Computed values

The reaction Ru(C6H6)(chd·H)* + H2 → RuH(C6H6)* + chd·H2 on Si(100)-(2×1), with one H on each dimer atom, carrying the product of Si-H* + Ru(C6H6)(chd) → Si-Ru(C6H6)(chd·H)* (1.18 nm² cell) was studied in ωB97M-V//r2SCAN+rVV10 (remark: not checked against measurements; the gaseous product is hardly bound there), where its ΔE$_{rxn}$ (separated reactants → adsorbed products) equals 0.56 eV. Within r2SCAN+rVV10, the reaction HfCp2Me2 → Hf(C5H5)2Me* + Me* (HfCp2Me2 = bis(cyclopentadienyl)dimethylhafnium) at a full inhibitor layer of pyridine (bound by pyridine → C5H4N* + ½ H2; 4.7 per nm²), less one molecule per cell, on clean copper (111) surface (simulation cell cross-section 1.48 nm²) (remark: not checked against measurements) is found to have a ΔE$_{rxn}$ (separated reactants → adsorbed products) of 0.18 eV. Within optB88-vdW//r2SCAN+rVV10, the reaction [C4H7O2]* + MoO2Cl2 → Cl* + [C4H7O2]MoO2Cl* at a full inhibitor layer of butanoic acid (bound by nPrCOOH → C4H7O2* + ½ H2; 5.6 per nm²), less one molecule per cell, on bare TiN(100) (1.78 nm² cell) (remark: not checked against measurements; in the adsorbed product the ligand only bridges to the surface) is found to have a ΔE$_{rxn}$ (separated reactants → adsorbed products) of -1.81 eV. The reaction O-H* + Hf(NMe2)4 → O-Hf(NMe2)3* + HNMe2 (Hf(NMe2)4 = tetrakis(dimethylamido)hafnium) at a full inhibitor layer of octylphosphonic acid (bound by OctPO3H2 + OH* → PC8H18O3* + H2O; 4.1 per nm²), less one molecule per cell, on amorphous SiO$_{2}$ with 4.1×10¹⁴ OH/cm² (simulation cell cross-section 1.45 nm²) was studied in r2SCAN+rVV10 (remark: not checked against measurements; one patch of a glass that a learned potential made; the reference layer relaxed to a lower form; the slab has a lower form), where its ΔE$_{rxn}$ (separated reactants → adsorbed products) equals -0.85 eV. Within rev-vdW-DF2//r2SCAN+rVV10, the reaction F* + Hf(MeCp)2Me(OMe) → OMe* + Hf(MeCp)2MeF (Hf(MeCp)2Me(OMe) = methoxo(methyl)bis(methylcyclopentadienyl)hafnium) on non-crystalline Si$_{3}$N$_{4}$ with areal densities of 4.3 F and 4.3 NH per square nanometre (simulation cell cross-section 1.16 nm²) (remark: not checked against measurements; its edge-sharing tetrahedra may be unusually reactive; one patch of a glass that a learned potential made; the slab has a lower form) is found to have a ΔE$_{rxn}$ (separated reactants → adsorbed products) of -1.05 eV, an overall energy change of reaction from isolated reactants to isolated products of -0.27 eV and a desorption energy of the gaseous by-product of 0.78 eV. Within rev-vdW-DF2//r2SCAN+rVV10, the reaction C5H14NSi* → CH2* + C4H12NSi* at a full inhibitor layer of (dimethylamino)trimethylsilane (bound by SiMe3(NMe2) → SiC5H14N* + ½ H2; 2.0 per nm²) on clean tungsten (110) surface (simulation cell cross-section 1.48 nm²) (remark: r2SCAN+rVV10 missed its lab check on layers' densities and losses; the products may lie far above their lowest places) is found to have a heat of reaction at the DFT energy level (ΔE), to adsorbed products of -0.24 eV. The reaction TiI4 → TiI3* + I* at a full inhibitor layer of aniline (bound by aniline → C6H6N* + ½ H2; 1.9 per nm²) on bare Ru(0001) (1.57 nm² cell) was studied in rev-vdW-DF2//r2SCAN+rVV10 (remark: not checked against measurements; other bonds change too; the inhibitors move aside, over an unknown barrier), where its ΔE$_{rxn}$ (separated reactants → adsorbed products) equals -4.23 eV. Within HSE06-D3(BJ)//r2SCAN+rVV10, the reaction Ru(EtCp)* + H2 → RuH* + EtCpH on amorphous WO3 with 4.1 OH per nm² (a model of tungsten's native oxide), carrying the product of O-H* + Ru(EtCp)(dmpd) → O-Ru(EtCp)* + Hdmpd (1.46 nm² cell) (remark: not checked against measurements; one patch of a glass that a learned potential made; the precursor's own reaction is doubtful) is found to have a ΔE$_{rxn}$ (separated reactants → adsorbed products) of 0.09 eV and a ΔE$_{rxn}$ (separated reactants → separated products, surface annealed) of 2.94 eV. Within rev-vdW-DF2//r2SCAN+rVV10, the reaction Ru(EtCp)2 → C14H17Ru* + H* (by C-H scission; Ru(EtCp)2 = bis(ethylcyclopentadienyl)ruthenium) at a full inhibitor layer of acetic acid (bound by AcOH + OH* → C2H3O2* + H2O; 3.8 per nm²) on disordered RuO$_{2}$/Ru(0001) with 3.8 OH nm⁻², a stand-in for ruthenium's native oxide (simulation cell cross-section 1.57 nm²) (remark: not checked against measurements; its electronic state is in doubt; one patch of a glass that a learned potential made) is found to have a ΔE$_{rxn}$ (separated reactants → adsorbed products) of 0.14 eV. The reaction Hf(MeCp)2Me(OMe) → Hf(MeCp)2(OMe)* + Me* (Hf(MeCp)2Me(OMe) = methoxo(methyl)bis(methylcyclopentadienyl)hafnium) on a-Al$_{2}$O$_{3}$ (F coverage: 7.2 nm⁻²) (simulation cell cross-section 2.22 nm²) was studied in optB88-vdW//r2SCAN+rVV10 (remark: not checked against measurements; a structure isn't fully relaxed; one patch of a glass that a learned potential made; the slab has a lower form), where its ΔE$_{rxn}$ (separated reactants → adsorbed products) equals -1.56 eV. The reaction HfCp(NMe2)3 → Hf(C5H5)(NMe2)2* + NMe2* (HfCp(NMe2)3 = (cyclopentadienyl)tris(dimethylamido)hafnium) on wurtzite-type CoO(0001) surface with a bridging OH coverage of 5.7 nm⁻² (model of the native oxide of Co) (simulation cell cross-section 1.40 nm²) was studied in HSE06-D3(BJ)//r2SCAN+rVV10 (remark: not checked against measurements), where its ΔE$_{rxn}$ (separated reactants → adsorbed products) equals -1.72 eV. Within ωB97M-V//r2SCAN+rVV10, the reaction Mo(CO)6 → MoC6O6* (in which the surface's O-H bond parts) on hydroxylated monoclinic HfO2(-111), with 2.3 terminal OH and 2.3 bridging OH per nm² (1.31 nm² cell) (remark: not checked against measurements) is found to have a ΔE$_{rxn}$ (separated reactants → adsorbed products) of -0.97 eV. The reaction MoOF3* + H2 → MoHOF2* + HF on m-ZrO$_{2}$(-111), hydroxylated with 4.5 μ2-OH per nm², bearing the product of O-H* + MoOF$_{4}$ → O-MoOF$_{3}$* + HF (simulation cell cross-section 1.33 nm²) was studied in HSE06-D3(BJ)//r2SCAN+rVV10 (remark: not checked against measurements), where its ΔE$_{rxn}$ (separated reactants → adsorbed products) equals 0.80 eV, its overall energy change of reaction from isolated reactants to isolated products equals 1.24 eV and its desorption energy of the gaseous by-product equals 0.44 eV. Within optB88-vdW//r2SCAN+rVV10, the reaction C4H10O3P* → C4H9O3P + H* at a full inhibitor layer of butylphosphonic acid (bound by BuPO3H2 → PC4H10O3* + ½ H2; 4.8 per nm²) on clean platinum (111) surface (simulation cell cross-section 1.67 nm²) (remark: r2SCAN+rVV10 missed its lab check on layers' densities and losses; other bonds change too; the reference surface relaxed to a lower form) is found to have an energy change of reaction, with the gaseous product released from the surface of 3.23 eV and a desorption energy of the gaseous by-product of 2.61 eV. Within optB88-vdW//r2SCAN+rVV10, the reaction Hf(NMe2)4 → C8H23HfN4* + H* (by C-H scission; Hf(NMe2)4 = tetrakis(dimethylamido)hafnium) at a full inhibitor layer of aniline (bound by aniline → C6H6N* + H*; 3.6 per nm²), less one molecule per cell, on clean (111) face of CoSi$_{2}$ exposing a Si-Co-Si triple layer (simulation cell cross-section 1.10 nm²) (remark: not checked against measurements) is found to have a ΔE$_{rxn}$ (separated reactants → adsorbed products) of -0.45 eV. Within optB88-vdW//r2SCAN+rVV10, the reaction Ru(EtCp)* + H2 → RuH* + EtCpH on amorphous MoO3 with 4.1 OH per nm² (a model of molybdenum's native oxide), carrying the product of O-H* + Ru(EtCp)(NC4H4) → O-Ru(EtCp)* + pyrrole (simulation cell cross-section 1.46 nm²) (remark: not checked against measurements; its electronic state is in doubt; one patch of a glass that a learned potential made; the precursor's own reaction is doubtful) is found to have an overall energy change of reaction from isolated reactants to isolated products of 2.58 eV. The reaction Cl* + Si3H8 → SiH3* + SiH2(SiH3)Cl on Cl-terminated Si$_{0.5}$Ge$_{0.5}$(100)-(2×1) (one Cl per dimer atom) (simulation cell cross-section 1.22 nm²) was studied in rev-vdW-DF2//r2SCAN+rVV10 (remark: not checked against measurements; one random arrangement of the alloy), where its ΔE$_{rxn}$ (separated reactants → adsorbed products) equals -0.70 eV, its overall energy change of reaction from isolated reactants to isolated products equals -0.61 eV and its desorption energy of the gaseous by-product equals 0.09 eV. Within rev-vdW-DF2//r2SCAN+rVV10, the reaction MoCl5 → MoCl4* + Cl* at a full inhibitor layer of (dimethylamino)dimethyl(3,3,3-trifluoropropyl)silane (bound by SiMe2(C2H4CF3)(NMe2) → SiC7H15NF3* + ½ H2; 2.0 per nm²) on bare Mo(110) (1.54 nm² cell) (remark: not checked against measurements; other bonds change too) is found to have a ΔE$_{rxn}$ (separated reactants → adsorbed products) of -5.14 eV.